DFT results

[r2SCAN] PtIrSc2 (P4/mmm) (remark: metallic, and in good metals electrons carry most of the heat): Pugh's ductility index (B/G) = 2.92, longitudinal speed of sound = 4.56 km/s, speed of sound (transverse waves) = 2.21 km/s, Debye sound velocity vD = 2.49 km/s, TD = 287 K, κph,min = 0.75 W/mK
[r2SCAN+rVV10] USr2Li3Se6 (C2/m): electron mass parallel to the a-axis = 4.8 m_0, me*[010] = 6.8 m_0
[r2SCAN] Cs4U2V2O13 (Pmmn): average Bader volume per Cs atom = 35.2 Å3, average Bader volume per U atom = 14.8 Å3, average Bader volume per V atom = 7.9 Å3, average Bader volume per O atom = 17.6 Å3
[r2SCAN] CoV2Ti (Immm): Ti 3d projected DOS at the Fermi level (states/eV per Ti atom) = 0.71, V 3d projected DOS at the Fermi level (states/eV per V atom) = 0.97, Co 3d projected DOS at the Fermi level (states/eV per Co atom) = 0.44
[r2SCAN+U] BaFeF4 (Cmc21): ⟨μ_spin(Fe)⟩ including induced moments = 4 μ_B
[r2SCAN] ZnIr3Fe2 (P4/mmm): V/N = 13.6 Å^3/atom
[r2SCAN] ScRuIn5 (P4/mmm): closest Ru–In contact distance = 2.73 angstrom, In–In nearest-neighbor distance = 2.98 angstrom, closest Sc–In contact distance = 3.16 angstrom
[r2SCAN] V2As (Cmce): calculated Eg = 0.00 eV
[r2SCAN] Co4TiMg (F-43m): interband ε2 at 3 eV = 18, interband ε2 at 5 eV = 6.0
[r2SCAN+U shifted to the HSE06 gap] CrCoF6 (P-1): long-wavelength limit of the optical refractive index n∞ = 1.78, ε_inf = 3.15, refractive index at a wavelength of 589 nm = 1.95, optical birefringence (λ → ∞) = 0.068, 589 nm birefringence = 0.123, direct absorption edge (α = 1 μm⁻¹) = 2.60 eV
[r2SCAN] BiY2Rb2O6 (C2/m): magnetization = 0.056 T
[r2SCAN] Ga4Ca3Sr3 (Amm2) (remark: metallic, and in good metals electrons carry most of the heat): Pugh's ductility index (B/G) = 2.94, longitudinal speed of sound = 3.54 km/s, speed of sound (transverse waves) = 1.72 km/s, Debye sound velocity vD = 1.93 km/s, TD = 181 K, κph,min = 0.39 W/mK